Calculated properties

With r²SCAN+rVV10, we obtain for a gain peak (mostly the N-C stretch of CH2 bonded to C and N) in the infrared difference spectrum (after less before, reacting groups only, field normal to the surface, 20 cm-1 line width) of the step Si-H* + Hf(NEtMe)4 → Si-Hf(NEtMe)3* + HNEtMe on Si(100)-(2×1) with the dangling bond of each dimer atom saturated by H (1.2 nm² cell) (remark: the product may have lower forms) a harmonic wavenumber of 1177 cm-1.
Calculations on Cu_i-B_Si in alpha-quartz silicon dioxide (space group P3221, no. 154) (charge 0, C1 symmetry, local vibrational mode: the 2nd highest of 4, in a phonon gap) with HSE06 at r²SCAN's lattice (remark: its lab check passed, but had no case like this) yield a harmonic wavenumber of 967 cm-1.
Calculations on Si_Hf-N_O in m-hafnia (charge -1, at a 4-fold site of O, C1 symmetry, local vibrational mode: the 2nd highest of 2) with RPBE at r²SCAN's lattice (remark: its lab check passed, but had no case like this; may lie within the host's longitudinal optical band) yield a harmonic wavenumber of 819 cm-1.